Nb2NiAl3 (space group P6_3/mmc, No. 194) by DFT (r2SCAN) → bulk modulus 169 GPa
ZrInBi (space group I4/mmm) by r²SCAN+rVV10 → bulk modulus 74 GPa
NaCaHgSb (space group F-43m, No. 216) by r²SCAN+rVV10 → bulk modulus 36 GPa
K3SrCe2S6 (space group C2/m, No. 12) by r²SCAN+rVV10 → bulk modulus 42 GPa
AgAlS2 (silver aluminum sulfide) (space group P3m1, No. 156) by DFT (r2SCAN) → bulk modulus 84 GPa
ordered Hf0.25Zr0.75Mn2 (space group R3m, No. 160) by DFT (r2SCAN) → bulk modulus 77 GPa
BaCaVF7 (space group P2_1/c, No. 14) by r²SCAN+U → bulk modulus 57 GPa
La6BiAs3Te2 (space group C2/m, No. 12) by r²SCAN+rVV10 → bulk modulus 65 GPa
Ca4Zn3Ga5 (space group Pm, No. 6) by DFT (r2SCAN) → bulk modulus 56 GPa
HfTaGa (space group Ima2, No. 46) by DFT (r2SCAN) → bulk modulus 163 GPa
BaCoRuO5 (space group P-1, No. 2) by r²SCAN+U → bulk modulus 89 GPa
KInS2 (space group R-3m, No. 166) by DFT (r2SCAN) → bulk modulus 50 GPa
Na3Cr(PO4)2 (space group C2/m, No. 12) by r²SCAN+U → bulk modulus 92 GPa
Sc3Fe7Al2 (space group R-3m, No. 166) by DFT (r2SCAN) → bulk modulus 112 GPa
Ti6TaRu5 (space group Immm, No. 71) by DFT (r2SCAN) → bulk modulus 211 GPa
Ca3Au4Ge2 (space group C2/m, No. 12) by DFT (r2SCAN) → bulk modulus 69 GPa